Simulation summary

At the PET-OMat-S+D3(BJ) (machine-learned potential) level, InGaSe2 [P63mc] (-1% biaxial strain in the (0001) plane) shows a softest optical mode frequency at q = 0 (negative if unstable) of 18.13 cm-1.

At the DFT-PBEsol level, zinc-blende AlP [F-43m] (-1.5% axial strain in the [001] direction) shows a softest optical mode frequency at q = 0 (negative if unstable) of 435.2 cm-1, a direction-averaged optical dielectric constant of 8.334, a n∞ (orientational average) of 2.887 and a birefringence Δn (ne − no) of -0.019. As measured, unstrained AlP (F-43m) has a refractive index of 3.03 (near the band gap wavelength). As measured, unstrained AlP (cubic, F-43m) has an electronic permittivity of 7.4.

At the DFT-PBEsol level, CsNaGeH6 [F-43m] shows a softest optical mode frequency at q = 0 (negative if unstable) of 115.0 cm-1.

At the DFT-PBEsol level, Ga2NaKTe4 [I422] (-1% axial strain in the [110] direction) shows a softest optical mode frequency at q = 0 (negative if unstable) of 51.76 cm-1.

At the SevenNet-0 (machine-learned potential) level, Al3W [I4/mmm] shows a softest optical mode frequency at q = 0 (negative if unstable) of 99.46 cm-1.

According to PET-OMat-S (machine-learned potential), Ba3Sr3Mn2N6 [P-6] has a softest optical mode frequency at q = 0 (negative if unstable) of 72.03 cm-1.

At the PET-OMat-S (machine-learned potential) level, InAuAgPd [P3m1] shows a softest optical mode frequency at q = 0 (negative if unstable) of 51.47 cm-1.

According to DFT-PBEsol, SrSnO3 [P4/mmm] (on the lattice of SrTiO3) has a softest optical mode frequency at q = 0 (negative if unstable) of 127.9 cm-1.

At the vdW-DF-cx level, cubic perovskite NbSrO3 shows a softest optical mode frequency at q = 0 (negative if unstable) of 106.2 cm-1.

At the DFT-PBEsol level, HfVS4 [P21/m] shows a softest optical mode frequency at q = 0 (negative if unstable) of 51.89 cm-1.

At the MACE-MPA-0 (machine-learned potential) level, NiAg3 [P4/mmm] (-1.5% uniaxial strain along [110], other dimensions held) shows a softest optical mode frequency at q = 0 (negative if unstable) of 78.98 cm-1.

According to DFT-PBE, hexagonal WSi2 (ε_biax = -3.6% in the (0001) plane) has a softest optical mode frequency at q = 0 (negative if unstable) of 151.9 cm-1.